Within HSE, the C self-interstitial in 4H-SiC (4H polytype, charge +1, spin 1/2, about C1 symmetry, nucleus: Si with 4 C at 1.83 to 1.87 Å, 1.83 Å from the atom with the most spin) (remark: the isotropic part lacks core polarization) is found to have a smallest-magnitude principal value of the ²⁹Si hyperfine tensor of -14.4 MHz, a middle principal silicon-29 HFC value by magnitude of -14.8 MHz and a ²⁹Si principal hyperfine coupling constant of largest magnitude of -21.8 MHz.
The reaction Mo(CO)6 → Mo(CO)5* + CO at a full inhibitor layer of HCOOH (bound by HCOOH + NH2* → CHO2* + NH3; 4.3 per nm²) on amorphous Si3N4 with 4.3 NH2 and 4.3 NH per nm² (1.16 nm² cell, gas at 10 Pa) was studied in transition-state theory on ωB97M-V//r2SCAN+rVV10 (remark: not checked against measurements; an unconfirmed saddle; its edge-sharing tetrahedra may be unusually reactive; one patch of a glass that a learned potential made; the separated products may be too high; the slab has a lower form; with estimated vibrations), where its log10(net TOF / s⁻¹) at 150 °C, without competing reactions equals -9.6, its log10(net TOF / s⁻¹) at 250 °C, without competing reactions equals -7.8 and its log10(net TOF / s⁻¹) at 350 °C, without competing reactions equals -6.5.
Within transition-state theory on r2SCAN+rVV10, the etch step *Cu + *H → CuH(g) (the Cu is an adatom, and takes H from the terrace) on Cu(100) with 1.0 H/nm² on the terrace (surface unit cell of 1.01 nm²) (remark: not checked against measurements; a higher saddle may lie on the way; the products lie above the transition state) is found to have a log10(k/s⁻¹) for barrier crossing at 25 °C of 9.1, a log10(k/s⁻¹) for barrier crossing at 250 °C of 10.8 and a log10(k/s⁻¹) for barrier crossing at 600 °C of 11.7.
Y-doped polar orthorhombic ZrO<sub>2</sub> (Pca2₁) with Y on 6.25% of cation sites and charge-compensating vacancies on 1.56% of O sites (Zr<sub>30</sub>Y<sub>2</sub>O<sub>63</sub> SQS (one configuration), (111) film strained biaxially by -3%, collective polarization reversal with role reversal of polar and spacer layers) was studied in r²SCAN (remark: not checked against measurements), where its ferroelectric switching barrier equals 26.5 meV per formula unit, its relative energy of the reversed state (initial state = 0, dopants not redistributed) equals 20.9 meV per formula unit and its spontaneous polarisation along c, taken as half the switched charge equals 50.6 μC/cm².
Within PBE0-D3(BJ), the gas-phase reaction La(NEtMe)3 + NH3 → La(NH2)(NEtMe)2 + HNEtMe (remark: not checked against measurements) is found to have an enthalpy change of the reaction at 298 K of 1.1 kJ mol⁻¹ and a reaction entropy at 298 K and 1 bar of 32 J/(mol K).
Within ωB97M-V//ωB97X-D3(BJ), gaseous RuCl3 (name: ruthenium trichloride) is found to have a weight of Ru-centered 4d orbitals in the vertical-ionization hole orbital of 81 %, a weight of Ru-centered 5s orbitals in the vertical-ionization hole orbital of 10 %, a weight of Cl-centered 3p orbitals in the vertical-ionization hole orbital of 9 % and an RMS radius of the vertically ionized orbital of 1.2 Å.
Within ωB97M-V//ωB97X-D3(BJ), the gas-phase ion-pair formation e⁻ + SeMe(SiH3) → Se(SiH3)⁻ + CH3⁺ + e⁻ (remark: not checked against measurements) is found to have a reaction threshold energy from thermochemistry at 0 K of 9.76 eV.
the reactant complex of the gas-phase abstraction Co(tmeda)Cl2 + H → Co(CH3N(CH2)CH2CH2N(CH3)CH3)Cl2 + H2 (triplet; tmeda: tetramethylethylenediamine) was studied in PW6B95-D3(BJ)//ωB97X-D3(BJ) (remark: not checked against measurements), where its enthalpy at 298 K with respect to the infinitely separated reactants equals -87.1 kJ mol⁻¹.